Computed values

[DFT-HSE06] Co5Al (Amm2, No. 38) (remark: doubtful: it relaxed to a cell whose proportions differ from the given one's by over 8%): calculated bandgap = 0.00 eV
[HISS] In2CuAu (Amm2, No. 38) (remark: doubtful: it relaxed to a cell whose proportions differ from the given one's by over 8%): calculated bandgap = 0.00 eV
[DFT-HSE06] ZrSi2C3 (P3m1): calculated bandgap = 1.38 eV
[DFT-r2SCAN] SrNa2SiS3Se (Cm, No. 8): calculated bandgap = 3.34 eV
[DD-r2SCANH] Be2CdZn2Se5 (R3m, No. 160): calculated bandgap = 2.91 eV
[DFT-r2SCAN] RbLiHgTe2 (I-4m2, No. 119): calculated bandgap = 1.01 eV
[Hartree-Fock] AlB2PAs2 (Imm2, No. 44), +2% uniaxial strain along [010]: calculated bandgap = 6.95 eV
[DFT-r2SCAN] ScAgSe2 (R3m, No. 160), -1.5% uniaxial strain along [0001]: calculated bandgap = 1.22 eV